Compound & Symmetry & Case & Functional & Remark & Result \\
\hline
zinc-blende BP & F-43m & K on B's site & DD-RSH-CAM & - & d_min(K–P), q = +1 2.37 Å; displacement of K from the lattice site in charge state +1 0.88 Å; d_min(K–P), q = 0 2.36 Å; displacement of K from the lattice site in charge state 0 0.91 Å \\
Al3InP4 & P-43m & substitutional K on the Al site, alloy with ordered site occupancies & HSE06 & this charge state isn't settled & d_min(K–P), q = +1 2.91 Å; displacement of K from the lattice site in charge state +1 0.65 Å; d_min(K–P), q = 0 2.86 Å; displacement of K from the lattice site in charge state 0 0.64 Å; d_min(K–P), q = -1 2.79 Å; displacement of K from the lattice site in charge state -1 0.53 Å \\